| crystal | space group | method | result |
|---|---|---|---|
| U3K4S10 | I4mm, tetragonal | r²SCAN+rVV10 | ⟨q_Bader⟩(K) 0.86 e; ⟨q_Bader⟩(U) 2.16 e; ⟨q_Bader⟩(S) -0.99 e |
| Ba4Y2Cu6O13 (YBCO6.5) | Fmmm, orthorhombic | r²SCAN+U | ⟨q_Bader⟩(Ba) 1.55 e; ⟨q_Bader⟩(Y) 2.24 e; ⟨q_Bader⟩(Cu) 1.01 e; ⟨q_Bader⟩(O) -1.29 e |
| Fe2Pd3Pt2 | C2/m | r²SCAN | ⟨q_Bader⟩(Fe) 0.89 e; ⟨q_Bader⟩(Pd) -0.17 e; ⟨q_Bader⟩(Pt) -0.64 e |
| ReWScRa4O12 | R3m, rhombohedral | r²SCAN | ⟨q_Bader⟩(Ra) 1.66 e; ⟨q_Bader⟩(Sc) 2.10 e; ⟨q_Bader⟩(W) 3.07 e; ⟨q_Bader⟩(Re) 3.06 e; ⟨q_Bader⟩(O) -1.24 e |
| Fe3MnMo2 | P63/mmc, hexagonal | r²SCAN | ⟨q_Bader⟩(Mo) 0.27 e; ⟨q_Bader⟩(Mn) 0.11 e; ⟨q_Bader⟩(Fe) -0.21 e |
| Ni3Sb2 | Ibam, orthorhombic | r²SCAN | ⟨q_Bader⟩(Ni) -0.14 e; ⟨q_Bader⟩(Sb) 0.20 e |
| NbC2H6SeCl5 | Cmc21, orthorhombic | r²SCAN+rVV10 | ⟨q_Bader⟩(Nb) 2.38 e; ⟨q_Bader⟩(C) -0.24 e; ⟨q_Bader⟩(H) 0.08 e; ⟨q_Bader⟩(Se) 0.20 e; ⟨q_Bader⟩(Cl) -0.52 e |
| In5Pd4La2 | Fmmm, orthorhombic | r²SCAN | ⟨q_Bader⟩(La) 1.56 e; ⟨q_Bader⟩(Pd) -0.85 e; ⟨q_Bader⟩(In) 0.06 e |